Simulation summary

When monoclinic Ca1 Ge1 H1 Li1 O4 (P21, No. 4) (in the LiCaHSiO4 lattice) is calculated with GGA-PBEsol, the directionally averaged hole effective mass (harmonic mean) is 1.721 m₀.
When SbVP2I2 (P-6m2) is calculated with r²SCAN, the DOS within ~0.2 eV of EF is 0.525 states/eV per atom.
We ran PET-OMAD-S (machine-learned potential) on AlB2 (P6/mmm) (+0.75% biaxial strain in the (10-10) plane) and found that its lowest q = 0 optical phonon frequency ν_opt (minus sign if imaginary) is 279.1 cm^-1.
We ran GGA-PBE on orthorhombic Si2 V1 Zr1 (Pmc21, No. 26) and found that its V/N is 15.7 Å^3/atom.
When tetragonal Mg5 S2 Se2 Te1 (I-4m2, No. 119) is calculated with PBE+D3(BJ), the V/N is 26.2 Å^3/atom.
We ran LDA on fcc aluminium (initial space group I4/mmm) and found that its C44 is 37.89 GPa and its energy relative to the face-centred cubic (fcc) structure is -5.47 meV atom⁻¹. Experiment gives Al (Fm-3m) a C44 of 28.4 GPa (cubic, single crystal).
We ran GGA-PBE on an atomically thin sheet of bismuth tellurium chloride (BiTeCl) and found that its conduction band minimum below the vacuum level is 4.37 eV.
We ran PBE+U on EuFe4Sb12 (Im-3) and found that its calculated Eg sampled on the k-grid (possibly larger than the full-zone gap, set to 0 when less than 0.1 eV) is 0.00 eV.
When trigonal C1 Hf1 N1 Zr1 (P3m1, No. 156) (-2.4% [1-100] uniaxial strain) is calculated with PET-OMat-S (machine-learned potential), the strain energy Es is 8.630 meV atom⁻¹ and the uniaxial stress (tension positive) is -9.511 GPa.
We ran GGA-PBEsol on orthorhombic Nb1 Si4 Ta1 Zr2 (Pmmm, No. 47) (under 2.5 GPa) and found that its V/N is 16.1 Å^3/atom.
We ran vdW-DF on KLaHf2O6 (I-42m) (+3% uniaxial strain along [001]) and found that its calculated electronic band gap is 3.66 eV.
We ran PBE+D3(BJ) on trigonal S4 Sn1 Ti1 (P-3m1, No. 164) (biaxially strained by +1.6% in the (0001) plane) and found that its V/N is 20.8 Å^3/atom.
We ran HSEsol on Sc4In4AlGaN10 (Pm) and found that its calculated minimum direct energy gap is 2.948 eV.
We ran GGA-PBEsol on TiO2 (P6222) (+2% biaxial strain in the (10-10) plane) and found that its ⟨ε∞⟩ is 3.681 and its isotropically averaged refractive index n(λ → ∞) is 1.919. In experiments on unstrained TiO2 (anatase, I41/amd), the refractive index is 2.52 (powder, pigment). In experiments on unstrained TiO2 (rutile, P42/mnm), the electronic permittivity is 7.3 (square of refractive index).
When AgCuSe (Cmcm) (+3.6% shear strain between [001] and [100]) is calculated with r²SCAN, the calculated electronic band gap is 0.15 eV.
We ran GGA-PBEsol on tetragonal Cd1 Nb2 Se6 (P42/mnm, No. 136) and found that its DOS within ~0.4 eV of EF is 0.395 states/eV per atom.
We ran LDA on tetragonal Fe2 Mn1 Ni3 (P4/mmm, No. 123) (biaxially strained by -0.8% in the (001) plane) and found that its DOS within ~0.2 eV of EF is 1.153 states/eV per atom, its spin polarisation in the vicinity of the Fermi level is -13.44 %, its maximum site-projected spin moment is 2.097 μ_B, its strain energy Es is 1.441 meV atom⁻¹ and its mean in-plane stress (negative in compression) is -3.184 GPa.
We ran LDA on an atomically thin sheet of tantalum disulphide (TaS2) (both in-plane lattice constants changed by +1%) and found that its calculated electronic band gap is 0.00 eV.
We ran GGA-PBE on 4H-carborundum (under 10 GPa) and found that its calculated minimum direct energy gap is 3.359 eV. Experimentally, SiC (cubic, F-43m) at ambient pressure has a smallest direct gap of 6.0 eV (300 K).
We ran r²SCAN on monoclinic Al2 As5 B2 In4 Sb3 (C2, No. 5) and found that its calculated electronic band gap is 0.16 eV.
When C15 CaPd2 (Fd-3m, No. 227) is calculated with GGA-PBEsol (remark: without LO-TO splitting), the highest phonon wavenumber at q = 0 (without LO–TO splitting) is 258 cm^-1.
We ran GGA-PBEsol on cubic W1 Zn3 (Pm-3m, No. 221) and found that its V/N is 13.8 Å^3/atom.
We ran PBE+D3(BJ) on hexagonal B1 Ga1 N1 P1 (P-6m2, No. 187) (in the AlBNP lattice) and found that its average distance from each atom to its closest neighbor is 1.825 Å and its average distance from the Ga site to its 3 nearest neighbors is 1.825 Å.
We ran rev-vdW-DF2 on alpha-plumbous oxide (P4/nmm, No. 129) (biaxially strained by +1.5% in the (001) plane) and found that its average electron effective mass is 0.31 m₀.